Computed values

Within r2SCAN, InSn5 (Cmmm) is found to have a formation enthalpy of 0.20 eV/atom.

Ba2ZnPN (P21/m) was studied in HSE06, where its calculated lowest direct bandgap equals 1.50 eV and its calculated energy gap including spin-orbit interaction equals 1.43 eV.